Relaxed structures from a DFT study of these cases:
- a 2-atom Nb cluster on bare GaN(10-10)
- a single Nb adatom on bare GaN(10-10)
- a 3-atom Nb cluster on bare GaN(10-10)
- a 4-atom Nb cluster on bare GaN(10-10)
- a 5-atom Nb cluster on bare GaN(10-10)
- a 6-atom Nb cluster on bare GaN(10-10)

They can include metastable forms and reference structures, such as a clean host or a free molecule. Learned potentials proposed many of the starting structures, and made any amorphous part.

A slab (Ga48N48Nb6, net moment 1.8 μB), relaxed in rev-vdW-DF2 with the first 48 atoms held:
102
Lattice="10.8451 0 0 -4.9375 9.0948 0 0 0 27.6" pbc="T T F"
N 8.517 0.959 2
N 0.464 2.475 2
N 3.256 3.991 2
N 6.048 5.507 2
N -2.005 7.022 2
N 0.787 8.538 2
Ga 1.319 0.9 2.248
Ga 4.111 2.416 2.248
Ga 6.903 3.932 2.248
Ga -1.15 5.448 2.248
Ga 1.642 6.964 2.248
Ga 4.434 8.479 2.248
Ga 6.825 0.746 2.797
Ga -1.228 2.262 2.797
Ga 1.564 3.778 2.797
Ga 4.356 5.293 2.797
Ga -3.697 6.809 2.797
Ga -0.904 8.325 2.797
N 3.105 0.939 2.882
N 5.898 2.455 2.882
N -2.156 3.97 2.882
N 0.637 5.486 2.882
N 3.429 7.002 2.882
N -4.624 8.518 2.882
N 7.118 0.207 4.729
N -0.935 1.723 4.729
N 1.857 3.238 4.729
N 4.649 4.754 4.729
N -3.404 6.27 4.729
N -0.612 7.786 4.729
Ga -0.011 0.02 4.779
Ga 2.781 1.536 4.779
Ga 5.573 3.052 4.779
Ga -2.48 4.567 4.779
Ga 0.312 6.083 4.779
Ga 3.105 7.599 4.779
N 1.699 0.199 5.649
Ga 8.215 1.514 5.622
N 4.491 1.715 5.649
Ga 0.162 3.03 5.622
N 7.284 3.231 5.649
Ga 2.955 4.546 5.622
N -0.77 4.747 5.649
Ga 5.747 6.062 5.622
N 2.023 6.263 5.649
Ga -2.306 7.578 5.622
N 4.815 7.778 5.649
Ga 0.486 9.093 5.622
Ga 1.401 0.762 7.544
N 8.508 0.961 7.497
Ga 4.168 2.276 7.508
N 0.464 2.479 7.518
Ga 6.978 3.793 7.506
N 3.258 4.001 7.494
Ga -1.079 5.311 7.503
N 6.043 5.505 7.491
Ga 1.708 6.829 7.502
N -2.01 7.035 7.511
Ga 4.52 8.355 7.502
N 0.792 8.549 7.5
Ga 9.595 2.25 8.44
N 5.877 2.463 8.395
Ga 1.582 3.798 8.439
N 8.68 3.982 8.421
Ga 4.35 5.312 8.444
N 0.622 5.505 8.418
Ga 7.117 6.816 8.424
N 3.424 7.029 8.387
Ga -0.896 8.367 8.435
Ga 6.819 0.762 8.468
N 3.1 0.981 8.486
N 6.198 8.537 8.466
Ga 5.56 3.005 10.218
Ga 3.122 7.624 10.2
N 7.132 0.225 10.316
N 9.911 1.668 10.332
N 1.911 3.235 10.338
Ga -2.403 4.568 10.279
N 4.66 4.731 10.266
Ga 0.243 6.052 10.271
N 7.433 6.237 10.303
N -0.59 7.807 10.312
Ga 2.805 1.49 10.416
Ga -4.891 9.075 10.371
Ga 0.118 3.128 10.966
N 2.02 6.255 11.024
Ga -2.364 7.684 10.972
N 7.272 3.245 11.094
N -0.76 4.734 11.221
N 4.781 7.71 11.227
N 1.706 0.183 11.274
N 4.53 1.771 11.349
Ga 3.04 4.505 11.381
Ga 5.835 5.84 11.413
Ga 8.283 1.357 11.491
Ga 0.588 8.996 11.524
Nb 1.889 6.698 12.894
Nb 7.162 3.421 13.006
Nb 4.725 2.732 13.145
Nb 4.308 7.466 13.109
Nb 3.393 4.854 14.104
Nb 5.691 5.266 14.11

A slab (Ga48N48Nb6, net moment 2 μB), relaxed in PBEsol with the first 48 atoms held:
102
Lattice="10.8451 0 0 -4.9375 9.0948 0 0 0 27.6" pbc="T T F"
N 8.517 0.959 2
N 0.464 2.475 2
N 3.256 3.991 2
N 6.048 5.507 2
N -2.005 7.022 2
N 0.787 8.538 2
Ga 1.319 0.9 2.248
Ga 4.111 2.416 2.248
Ga 6.903 3.932 2.248
Ga -1.15 5.448 2.248
Ga 1.642 6.964 2.248
Ga 4.434 8.479 2.248
Ga 6.825 0.746 2.797
Ga -1.228 2.262 2.797
Ga 1.564 3.778 2.797
Ga 4.356 5.293 2.797
Ga -3.697 6.809 2.797
Ga -0.904 8.325 2.797
N 3.105 0.939 2.882
N 5.898 2.455 2.882
N -2.156 3.97 2.882
N 0.637 5.486 2.882
N 3.429 7.002 2.882
N -4.624 8.518 2.882
N 7.118 0.207 4.729
N -0.935 1.723 4.729
N 1.857 3.238 4.729
N 4.649 4.754 4.729
N -3.404 6.27 4.729
N -0.612 7.786 4.729
Ga -0.011 0.02 4.779
Ga 2.781 1.536 4.779
Ga 5.573 3.052 4.779
Ga -2.48 4.567 4.779
Ga 0.312 6.083 4.779
Ga 3.105 7.599 4.779
N 1.699 0.199 5.649
Ga 8.215 1.514 5.622
N 4.491 1.715 5.649
Ga 0.162 3.03 5.622
N 7.284 3.231 5.649
Ga 2.955 4.546 5.622
N -0.77 4.747 5.649
Ga 5.747 6.062 5.622
N 2.023 6.263 5.649
Ga -2.306 7.578 5.622
N 4.815 7.778 5.649
Ga 0.486 9.093 5.622
Ga 1.396 0.767 7.495
N 8.501 0.964 7.503
Ga 4.189 2.283 7.513
N 0.46 2.47 7.479
Ga 6.966 3.787 7.497
N 3.245 3.993 7.49
Ga -1.068 5.319 7.495
N 6.048 5.508 7.472
Ga 1.726 6.824 7.517
N -1.995 7.029 7.455
Ga 4.489 8.348 7.494
N 0.798 8.541 7.482
Ga -3.698 6.855 8.345
Ga 6.8 0.747 8.423
N 3.087 0.965 8.402
Ga -1.22 2.278 8.396
N 5.899 2.474 8.446
Ga 1.53 3.774 8.414
N 8.678 3.971 8.376
Ga 4.346 5.328 8.364
N 0.629 5.497 8.4
Ga -0.917 8.352 8.379
N 6.189 8.547 8.381
N 3.425 7.05 8.462
N -3.349 6.259 10.134
Ga -2.448 4.553 10.196
N 4.657 4.722 10.214
N -0.578 7.762 10.172
Ga 5.871 9.083 10.229
Ga 2.826 1.506 10.29
N -0.931 1.723 10.278
Ga 5.528 2.983 10.333
N 1.824 3.182 10.284
Ga 0.377 6.083 10.271
N 7.108 0.189 10.375
Ga 3.118 7.56 10.383
Ga 8.157 1.657 10.943
Ga 2.875 4.634 10.881
N 1.68 0.119 11.043
N -0.766 4.748 11.093
Ga 5.828 5.989 11.064
Ga 5.285 0.015 11.216
N 4.471 1.699 11.189
N 2.04 6.234 11.181
Ga -2.204 7.427 11.227
N 7.261 3.298 11.275
N 4.889 7.76 11.265
Ga 0.207 2.933 11.497
Nb 1.553 0.041 12.999
Nb 7.097 4.612 12.958
Nb -1.298 5.187 12.963
Nb 5.526 7.498 13.182
Nb -1.151 7.746 13.681
Nb -3.086 6.745 14.417

A slab (Ga48N48Nb6, net moment 2 μB), relaxed in rev-vdW-DF2 with the first 48 atoms held:
102
Lattice="10.8451 0 0 -4.9375 9.0948 0 0 0 27.6" pbc="T T F"
N 8.517 0.959 2
N 0.464 2.475 2
N 3.256 3.991 2
N 6.048 5.507 2
N -2.005 7.022 2
N 0.787 8.538 2
Ga 1.319 0.9 2.248
Ga 4.111 2.416 2.248
Ga 6.903 3.932 2.248
Ga -1.15 5.448 2.248
Ga 1.642 6.964 2.248
Ga 4.434 8.479 2.248
Ga 6.825 0.746 2.797
Ga -1.228 2.262 2.797
Ga 1.564 3.778 2.797
Ga 4.356 5.293 2.797
Ga -3.697 6.809 2.797
Ga -0.904 8.325 2.797
N 3.105 0.939 2.882
N 5.898 2.455 2.882
N -2.156 3.97 2.882
N 0.637 5.486 2.882
N 3.429 7.002 2.882
N -4.624 8.518 2.882
N 7.118 0.207 4.729
N -0.935 1.723 4.729
N 1.857 3.238 4.729
N 4.649 4.754 4.729
N -3.404 6.27 4.729
N -0.612 7.786 4.729
Ga -0.011 0.02 4.779
Ga 2.781 1.536 4.779
Ga 5.573 3.052 4.779
Ga -2.48 4.567 4.779
Ga 0.312 6.083 4.779
Ga 3.105 7.599 4.779
N 1.699 0.199 5.649
Ga 8.215 1.514 5.622
N 4.491 1.715 5.649
Ga 0.162 3.03 5.622
N 7.284 3.231 5.649
Ga 2.955 4.546 5.622
N -0.77 4.747 5.649
Ga 5.747 6.062 5.622
N 2.023 6.263 5.649
Ga -2.306 7.578 5.622
N 4.815 7.778 5.649
Ga 0.486 9.093 5.622
Ga 1.399 0.764 7.512
N 8.501 0.965 7.518
Ga 4.191 2.28 7.531
N 0.46 2.471 7.493
Ga 6.967 3.783 7.515
N 3.245 3.995 7.505
Ga -1.066 5.317 7.511
N 6.049 5.51 7.487
Ga 1.727 6.822 7.535
N -1.995 7.031 7.471
Ga 4.489 8.344 7.513
N 0.798 8.542 7.497
N 3.087 0.965 8.437
Ga -1.218 2.273 8.43
Ga 1.533 3.771 8.448
N 8.679 3.973 8.41
Ga 4.349 5.325 8.398
N 0.628 5.497 8.437
Ga -3.694 6.848 8.383
Ga -0.912 8.348 8.416
N 6.19 8.546 8.415
Ga 6.803 0.743 8.459
N 5.898 2.474 8.482
N 3.423 7.05 8.5
Ga -2.443 4.548 10.24
N -3.349 6.261 10.189
N -0.575 7.768 10.224
Ga 2.83 1.504 10.335
N -0.929 1.728 10.326
N 1.821 3.183 10.328
N 4.66 4.726 10.26
Ga 0.377 6.08 10.32
Ga 5.871 9.082 10.27
N 7.103 0.191 10.422
Ga 5.531 2.979 10.383
Ga 3.114 7.559 10.438
Ga 8.163 1.646 11.028
Ga 2.882 4.625 10.963
N 1.674 0.126 11.118
Ga 5.834 5.983 11.144
N -0.776 4.758 11.176
Ga 5.288 0.009 11.323
N 4.465 1.708 11.266
N 7.265 3.304 11.347
N 2.037 6.233 11.258
Ga -2.195 7.43 11.293
N 4.887 7.769 11.337
Ga 0.22 2.923 11.585
Nb 1.54 0.061 13.081
Nb 7.087 4.596 13.061
Nb -1.292 5.191 13.061
Nb 5.494 7.514 13.271
Nb -1.141 7.762 13.777
Nb -3.094 6.757 14.532
